DFT results

hybrid DFT (HSE06) gives interstitial Ir (Ir_i) in 4H-SiC (space group P6_3mc) (4H polytype, charge 0, spin 1/2, about C1 symmetry, nucleus: Ir with 3 C at 1.93 to 2.15 Å and 5 Si at 2.14 to 2.60 Å, part of the defect, 1.93 Å from the atom with the most spin) (remark: transition-metal guests' couplings missed their lab check; the orbital term is left out, and may be large; the isotropic part lacks core polarization; in a test radical the isotropic part was over 25% off the all-electron value) an axial ¹⁹³Ir hyperfine coupling b (A∥ = a + 2b) of -10.8 MHz.

hybrid DFT (HSE06) predicts that interstitial Ir (Ir_i) in wurtzite GaN (space group P6_3mc) (charge +2, spin 1/2, about Cs symmetry, nucleus: Ir with 3 N at 1.74 to 2.18 Å and 4 Ga at 2.33 to 2.73 Å, part of the defect and with the most spin) (remark: transition-metal guests' couplings missed their lab check; this charge is never the stable one; the orbital term is left out, and may be large; the isotropic part lacks core polarization; in a test radical the isotropic part was over 25% off the all-electron value) has an axial ¹⁹³Ir hyperfine coupling b (A∥ = a + 2b) of -18.3 MHz.